DFT-r2SCAN predicts that Y3Ir2PtIn2Sn (Amm2) has a ΔHf of -0.9 eV per atom.
DFT-r2SCAN gives LaYCo2Si4 (Amm2) a ΔHf of -0.7 eV per atom.
r2SCAN+rVV10 predicts that orthorhombic Rb2InP (Amm2) has a ΔHf of -0.4 eV per atom.
r2SCAN+rVV10 predicts that monoclinic Cs2ReO2S2 (C2/c) has a ΔHf of -1.5 eV per atom.